Computed values

Q: What does LDA give for O3PtSr (Cmcm, orthorhombic)?
A: The lowest zone-center optical phonon frequency (negative if imaginary) is 108.6 cm-1.

Task: estimate the PBEsol result for Sr2NiAl (R3m).
Answer: electronic density of states near the Fermi level (within about 0.2 eV) 0.832 states/eV per atom, mean magnitude of the group velocity on the Fermi surface 3.821 10⁵ m/s, Voigt–Reuss–Hill shear modulus 5.63 GPa, Young's modulus (Voigt–Reuss–Hill average) 15.65 GPa, second-order elastic constant C11 41.94 GPa and second-order elastic constant C12 32.81 GPa

Q: What does HISS give for Ba2F2Te2Zn (P-4m2, tetragonal) (+2.25% shear strain between [001] and [100])?
A: The theoretical bandgap is 2.70 eV.

Q: What does MACE-MPA-0 (machine-learned potential) give for Br4CsIn2Na (P2/m, monoclinic)?
A: The V/N is 39.6 Å^3/atom.